Q: What does HSE06+D3(BJ)//r2SCAN+rVV10 give for Mg4 supported on trimethylsilylated α-cristobalite SiO2(101) with OSiMe3 and OH surface densities of 2.4 and 2.4 nm⁻², respectively (lowest form found, unreacted with the surface) (remark: the same calculation in r2SCAN+rVV10 missed its lab check; includes a change of depth between the clusters)?
A: The E_frag (2 + 2 atoms, fragments adsorbed) is 0.25 eV.

Q: What does HSE06+D3(BJ)//r2SCAN+rVV10 give for a 4-atom Ti cluster on Si(111), with one CH3 on each top Si atom (lowest form found, unreacted with the surface) (remark: the same calculation in r2SCAN+rVV10 missed its lab check; includes a change of depth between the clusters; a much lower form may have been missed; rests on an intact structure that is metastable against reacting with the surface; the program warned about an electronic state; the flat form may be barely stable, or a saddle)?
A: The E_frag (2 + 2 atoms, fragments adsorbed) is 0.20 eV.